Simulation summary

[r²SCAN+rVV10] HF/hexagonal La2O3(0001) at 3.3 HF nm⁻², from the clean surface, periodic surface cell, 1.20 nm² in area (remark: a rebuilt layer, which a real surface needn't reach; from a provisional projection): mean H-O ICOHP for added H bonded to 1 O = -9.41 eV, mean ICOBI per H–O bond, added H with 1 O neighbors = 0.84
[r²SCAN+rVV10] restructured bare (001) surface of monoclinic ZrO2 following uptake of 0.9 HF per nm², periodic surface cell, 1.07 nm² in area (remark: from a provisional projection): mean H-O ICOHP for added H bonded to 1 O = -9.32 eV, mean ICOBI per H–O bond, added H with 1 O neighbors = 0.79
[r²SCAN+rVV10] initially bare m-WO3(001) after adsorption of 5.5 HBr/nm², periodic surface cell, 1.08 nm² in area (remark: from a provisional projection): mean H-O ICOHP for added H bonded to 1 O = -8.03 eV, mean ICOBI per H–O bond, added H with 1 O neighbors = 0.64
[r²SCAN+rVV10] a rearranged form of amorphous Ta2O5 with OH, after adsorbing 1.6 HCl per nm², 1.27 nm² cell (remark: from a provisional projection; one patch of a glass that a learned potential made; the starting surface has a lower form): mean H-O ICOHP for added H bonded to 1 O = -9.36 eV, mean ICOBI per H–O bond, added H with 1 O neighbors = 0.76